With r2SCAN+D3(BJ), we obtain for C30H32N2O2 in P-1 (P = 4 GPa) (remark: doubtful: two programs disagree under rVV10) a unit-cell parameter b of 7.843 Å and a lattice parameter c of 9.379 Å.
Calculations on Cd4Mg2Se5S in P1 with PET-OMat-S (machine-learned potential) yield a lowest Γ-point phonon frequency excluding acoustic modes (imaginary reported as negative) of 38.96 cm^-1.
Calculations on Rb2PbCd2Se4 in C2/m with DFT-r2SCAN yield a shortest Cd–neighbor distance in the first coordination shell of 2.587 Å and a longest Cd bond length in the first coordination shell of 2.801 Å.
Calculations on C2Cl4N3P in Cmcm (at 0.5 GPa) with HSE06+D3 yield a calculated energy gap of 4.88 eV.